First-principles data

We ran r2SCAN+rVV10 on C28H32CdO9 in C2 and found that its electron density-of-states effective mass is 3.9 m_e, its CB effective density of states at 300 K is 1.9e+20 per cm³, its energy separation to the next conduction band is 0.15 eV, its valence band DOS mass is 22 m_e, its effective valence band density of states (300 K) is 2.5e+21 per cm³ and its energy separation ΔE to the next valence band is 0.00 eV. When C12H22N4 in P-1 is calculated with r2SCAN+rVV10, the electron density-of-states effective mass is 4.2 m_e, the CB effective density of states at 300 K is 2.1e+20 per cm³, the energy separation to the next conduction band is 0.80 eV, the mh* is 3.4 m_e, the valence band DOS mass is 5.6 m_e and the effective valence band density of states (300 K) is 3.3e+20 per cm³. We ran r²SCAN on W3RuTl2O12 in C2/m and found that its electron density-of-states effective mass is 2.6 m_e, its CB effective density of states at 300 K is 1.1e+20 per cm³, its ΔE to next CB (same spin) is 0.03 eV, its mh* is 8.1 m_e, its valence band DOS mass is 9.2 m_e and its effective valence band density of states (300 K) is 7e+20 per cm³. When rhodium(III) sulfate in R-3 is calculated with r²SCAN, the electron density-of-states effective mass is 12 m_e, the CB effective density of states at 300 K is 1.1e+21 per cm³, the energy separation to the next conduction band is 0.00 eV, the mh* is 16 m_e, the valence band DOS mass is 19 m_e and the effective valence band density of states (300 K) is 2.1e+21 per cm³. When C12H10B2N2O2 in P21/c is calculated with r2SCAN+rVV10, the electron density-of-states effective mass is 6.3 m_e, the CB effective density of states at 300 K is 3.9e+20 per cm³, the energy separation to the next conduction band is 0.00 eV, the mh* is 2.4 m_e, the valence band DOS mass is 5.2 m_e and the effective valence band density of states (300 K) is 3e+20 per cm³. We ran r2SCAN+rVV10 on hexabromodisilane in C2/m and found that its electron density-of-states effective mass is 1.7 m_e, its CB effective density of states at 300 K is 5.6e+19 per cm³, its energy separation to the next conduction band is 0.38 eV, its mh* is 3.1 m_e, its valence band DOS mass is 8.5 m_e and its effective valence band density of states (300 K) is 6.2e+20 per cm³. When FeSr2As2O6 in C2/m is calculated with r2SCAN+U, the electron density-of-states effective mass is 1.0 m_e, the CB effective density of states at 300 K is 2.6e+19 per cm³, the ΔE to next CB (same spin) is 0.60 eV, the opposite-spin CB edge relative to the overall CB minimum is 0.39 eV, the mh* is 15 m_e and the valence band DOS mass is 11 m_e. We ran r²SCAN on Sn2K2O3 in I2_13 and found that its electron density-of-states effective mass is 2.5 m_e, its CB effective density of states at 300 K is 1e+20 per cm³, its energy separation to the next conduction band is 0.00 eV, its mh* is 0.27 m_e, its valence band DOS mass is 0.26 m_e and its effective valence band density of states (300 K) is 3.4e+18 per cm³.